DFT results

## amorphous GaZnO_x (Ga/Zn = 1/1), O atom (bonded to 2 Ga and 2 Zn; to 2 Ga and 1 Zn without the defect; 2.60 Å from the defect) at interstitial H (charge -1; as H on metal; nearest metals Zn at 1.6 Å, Zn at 1.9 Å, Ga at 2.2 Å, Ga at 3.0 Å and Ga at 3.1 Å)
LAK on r2SCAN geometries results
remark: such values missed their lab check; a learned potential made the glass; usually not the lowest form at this charge
C_Q(¹⁷O): 2.82 MHz

## gas-phase reaction Sc(iPr)3 → Sc(iPr)2 + iPr
a collision-limit estimate on PBE0-D3(BJ) results
remark: not checked against measurements
log10 of an upper bound on the high-pressure rate constant in s⁻¹ at 200 °C: -7.9
log10 of an upper bound on the high-pressure rate constant in s⁻¹ at 300 °C: -3.0
log10 of an upper bound on the high-pressure rate constant in s⁻¹ at 400 °C: 0.4

## clean α-Al2O3(0001) surface, reaction MoCl5 → MoCl4* + Cl* (dissociative adsorption), 1.37 nm² cell
r2SCAN+rVV10 results
zero-point energy correction to the adsorption energy before reaction: 0.01 eV

## hydroxylated monoclinic ZrO2 (-111) surface with a bridging OH density of 4.5 nm⁻², tricarbonyl(trimethylenemethane)ruthenium adsorbed on a full inhibitor layer of butanethiol (bound by BuSH + OH* → C4H9S* + H2O; 3.0 per nm²), less one molecule per cell,, 1.33 nm² cell
optB88-vdW//r2SCAN+rVV10 results
remark: not checked against measurements
molecular ΔE_ads (negative for binding): -1.14 eV

## MgGa2 (Pbam), r2SCAN structure, axes c < a < b
r2SCAN + Boltzmann transport with a constant relaxation time results
remark: this method missed its lab check on Hall coefficients for a constant mean free path; so anisotropic that a polycrystal's value can lie far from the mean
ordinary low-field Hall coefficient RH for B ∥ a at 295 K (negative for electrons): 1.53 ×10⁻¹⁰ m³/C
normal Hall coefficient at 295 K (low field along b, negative for n-type conduction): -0.148 ×10⁻¹⁰ m³/C
RH (ordinary, B → 0, B ∥ c, T = 295 K, negative if electron-like): 8.49 ×10⁻¹⁰ m³/C
295 K ordinary Hall coeff. (low field, avg. over directions, − for electrons, + for holes): 3.29 ×10⁻¹⁰ m³/C

## gaseous SiCl3OCH(CH2N(CH3)2)(CH3)
PBE0-D3(BJ) results
shortest C-H interatomic distance: 1.090 angstrom
maximum carbon–hydrogen bond distance: 1.10 angstrom
C-C distance: 1.51 Å
bond length d(C–O): 1.42 angstrom
bond length d(C–N): 1.45 angstrom
bond length d(Si–O): 1.60 angstrom

## P4mm PbTiO3(001) slab between two RuO2-terminated SrRuO3(001) electrodes held at the same potential, 17 cation planes thick, ending in PbO, at -1% biaxial strain, cubic perovskite SrRuO3 strained to fit the film, abrupt single-domain model
r2SCAN+rVV10 results
remark: not checked against measurements; sensitive to spin; carriers spilled into the film in r2SCAN+rVV10, so barriers and fields reflect a pinned band edge, not the interface
electric displacement at the centre of the film: 77.6 μC/cm²

## monoclinic hafnium zirconate (Pc), pair made of substitutional Al on the Zr site and an O vacancy, polar orthorhombic phase, Hf and Zr in alternate (001) planes, charge +2, spin 1/2, on the O site with 2 Hf and 2 Zr at a mean 2.19 Å, about C1 symmetry, nucleus: O with 1 Al at 1.98 Å, 1 Zr at 2.04 Å and 1 Hf at 2.14 Å, 2.41 Å from the atom with the most spin
PBEsol on HSE06 geometries results
¹⁷O hyperfine coupling (Axx + Ayy + Azz)/3: -24.0 MHz
electron–nuclear dipolar coupling constant T for ¹⁷O (A∥ = A_iso + 2T): -32.5 MHz
¹⁷O quadrupole coupling constant: -2.61 MHz
Voronoi spin population of the atom: 0.208 electrons

## an O vacancy with added NH near the interface of amorphous SiO2 on amorphous InGaZnO4 (model 2), 0.5 Å into the amorphous InGaZnO4 from interface 2
HSE06 results
remark: one site in one model; the passivant doesn't stay bonded at the defect; this method missed its lab check
(+2/0) charge transition level above the VBM of amorphous InGaZnO4: 1.16 eV

## bond scission of adsorbed WCl6 that gives WCl5* and Cl* on tungsten (110)
RPBE//rev-vdW-DF2 results
remark: this method puts whole depositions too far uphill
ΔE_rxn (species adsorbed separately): -3.22 eV

## amorphous Al2SiO5, reaction Si-O + HF → Si-F + H-O of one molecule with one Si-O bond, at one 1.57 Å bond picked for a low transition state, with the attacked Si bonded to 4 O, and the leaving O to 1 Si and 1 Al at an angle of 121° to the bond
rev-vdW-DF2 on r2SCAN+rVV10 geometries results
remark: barely checked against measurements; a learned potential made the glass; other bonds change too; probably about 0.2 eV too low, to judge by coupled cluster on molecules; the search is unsure in glasses with a metal; the attacked bond doesn't fully break
barrier height ΔE‡ relative to the infinitely separated molecule and glass: -0.09 eV
activation energy relative to the molecule's lowest-energy state next to the bond: 0.08 eV

## 4H-carborundum (P6_3mc), pair made of substitutional As on the Si site and C on the Si site, 4H polytype, charge +1, C1 symmetry, local vibrational mode: the 5th highest of 6 found about its light atoms, mainly a stretch of C-C, in a phonon gap
r2SCAN results
remark: the defect has a further local mode, which wasn't calculated
fractional contribution to the mode kinetic energy from one C neighbor 1.69 Å from the defect's C: 0.45
fraction of the mode's kinetic energy localized on the defect's C atom: 0.12
E_kin(atom)/E_kin(mode) for C at 1.67 Å from the defect's C (higher ratio of 2 such atoms): 0.07
E_kin(atom)/E_kin(mode) for C at 1.67 Å from the defect C (smaller ratio of 2 such atoms): 0.07
fractional contribution to the mode kinetic energy from one C neighbor 1.68 Å from the defect's C: 0.03

## product adduct in the gas-phase ligand-exchange reaction of SnCl2 with Si2H6 to give SnHCl and SiH3SiH2Cl, singlet
ωB97X-D3(BJ) results
molar entropy at 298 K and 1 bar referenced to the isolated reactants: -150.4 J/(mol K)
Hirshfeld partial charge summed over the first reactant's atoms: -0.01 e

## gas-phase reaction CH3CCCCH → CH2CCCCH + H
PBE0-D3(BJ) results
heat of reaction, ΔH, at 298 K: 345.6 kJ mol⁻¹
molar reaction entropy at 298 K, 1 bar: 121 J/(mol K)

## wurtzite-phase Al0.67Sc0.33N in which phosphorus occupies 2.08% of the anion positions, stress-free, one quasi-random Al32Sc16PN47 cell
r2SCAN+rVV10 results
remark: not checked against measurements
lattice constant a: 3.280 angstrom
lattice constant c: 5.002 angstrom

## O at an interstitial site in a-InGaZnO4, at a site where it rests at charge 0 as a peroxide ion, with O bonded to Ga at 1.91 Å, In at 2.63 Å, and O bonded to In at 2.17 Å, In at 2.24 Å, Fermi level at the conduction band minimum, against ½O2
HSE06 (relaxed in HSE06) results
remark: a learned potential made the glass; not checked against measurements, and a related check on crystals missed; one site in one model; includes a lasting rearrangement of the glass; a lower form of another sort isn't counted
formation energy in charge state -1: 0.25 eV

## gas-phase reaction SiF3(NEtMe) → SiF3 + NEtMe
a collision-limit estimate on r2SCAN-D4//PBE0-D3(BJ) results
remark: not checked against measurements
log10 of an upper bound on the high-pressure rate constant in s⁻¹ at 200 °C: -25.1
log10 of an upper bound on the high-pressure rate constant in s⁻¹ at 300 °C: -17.3
log10 of an upper bound on the high-pressure rate constant in s⁻¹ at 400 °C: -11.8

## fcc Ir (Fm-3m), Cu on Ir's site next to a vacancy of Ir, in the lowest form on its migration path
PBEsol results
remark: a rival form or path lies close; this method missed its lab check
defect relaxation volume: -6.8 Å³

## aqueous conversion of [WO2(C9H6NO)(OH)(H2O)] (distorted octahedral, singlet, ligand bound by 1 phenolic O and 1 ring N) to [WO2(C9H6NO)(OH)] (trigonal bipyramidal, singlet, ligand bound by 1 phenolic O and 1 ring N), balanced by liquid water; ligand, in any protonation state: 8-hydroxyquinolinate
PBE0-D3(BJ)/SMD//B3LYP-D4 with no outer waters results
remark: not checked against measurements
standard Gibbs energy change (ΔG°, 25 °C): 6.5 kJ mol⁻¹

## gas-phase dissociation Mo(CO)4(PMe3)⁺ → Mo(CO)4 + PMe3⁺
ωB97M-V//ωB97X-D3(BJ) results
remark: not checked against measurements; far from the other functionals
energy change on dissociation at 0 K: 2.63 eV

## cubic molybdenum (Im-3m), [001]-oriented step edge on the (110) face, unreconstructed, one layer high, from the vicinal (210) surface with terraces 6.6 Å wide
PBEsol results
remark: such dipoles came out smaller than the few measured ones
step dipole per period along the edge (positive values lower the work function): 0.277 D

## HfO2 in space group Pca2₁ (No. 29), clamped to the polar phase's (011) plane at +2% biaxial strain, in its own lowest orientation
LDA results
remark: not checked against measurements
smallest pseudocubic lattice constant: 4.981 angstrom
intermediate pseudocubic lattice constant: 5.013 angstrom
pseudocubic long-axis length: 5.286 angstrom

## D022 niobium trialuminide
PBEsol + Boltzmann transport with electron-phonon scattering results
remark: the same calculation in r2SCAN missed its lab check on Hall coefficients for a constant mean free path; the functionals disagree on the Hall coefficient's sign
ordinary low-field Hall coefficient RH for B ∥ a at 295 K (negative for electrons): -41.8 ×10⁻¹⁰ m³/C
RH (ordinary, B → 0, B ∥ c, T = 295 K, negative if electron-like): 106 ×10⁻¹⁰ m³/C
295 K ordinary Hall coeff. (low field, avg. over directions, − for electrons, + for holes): 7.50 ×10⁻¹⁰ m³/C

## gas-phase reaction Ru(cymene) + Si(NH2)4 → RuH(NHSi(NH2)3)(cymene), second reactant: a molecular model of an amino group; surface modeled: silicon nitride; cymene: p-cymene
PBE0-D3(BJ)//ωB97X-D3(BJ) (ωB97X-V for some structures) results
remark: not checked against measurements; the new group bends back onto the metal, which a surface may not allow
reaction enthalpy ΔHr (298 K): -202.9 kJ mol⁻¹